We ran rev-vdW-DF2 on H2 adsorbed on Ru(0001) precovered with 1.9 dmbd per nm² (1.59 nm² cell, dmbd: 2,3-dimethylbutadiene) (remark: this method missed its lab check on clean surfaces; an adsorbed state may be short-lived; it may split as it lands; the clean surface's cell may differ in width) and found that its change in adsorption energy relative to the clean surface (positive = weaker binding) is 0.05 eV.

We ran rev-vdW-DF2 on Zn(C2H5)2 on Mo(110) with 10.7 preadsorbed F atoms per nm² (A = 1.12 nm²) (remark: this method missed its lab check on clean surfaces; the layer rearranges into a higher form than its reference, and a lower one may exist; an adsorbed state may be short-lived; it may split as it lands; the layer has a lower arrangement that the search missed) and found that its change in adsorption energy relative to the clean surface (positive = weaker binding) is 0.26 eV.